{"compound": "amorphous mixed oxide of indium, gallium and zinc in the atomic proportions 1:4:1", "system": "O atom (bonded to 2 Ga and 1 Zn at 1.84 to 1.93 Å), defect-free, melt-quenched sample 4", "method": "r2SCAN with semicore states", "remark": "such values missed their lab check; a learned potential made the glass", "¹⁷O quadrupolar coupling constant C_Q [MHz]": 5.14}
{"compound": "amorphous mixed oxide of indium, gallium and zinc in the atomic proportions 1:3:6", "system": "O atom (bonded to 2 Ga and 1 Zn; to 1 Ga and 2 Zn without the defect; 2.52 Å from the defect) at an O vacancy with one H 2.9 Å away (charge -1; as H on metal; the missing O was bonded to 1 Ga and 3 Zn; the metals nearest to the vacant site are Zn at 1.7 Å, Ga at 1.7 Å, Zn at 1.7 Å, Zn at 2.6 Å and Zn at 2.9 Å)", "method": "LAK on r2SCAN geometries", "remark": "such values missed their lab check; a learned potential made the glass; metals trap two of the electrons, and in HSE06 such forms are almost never as stable as charge +1", "¹⁷O quadrupolar coupling constant C_Q [MHz]": 5.25}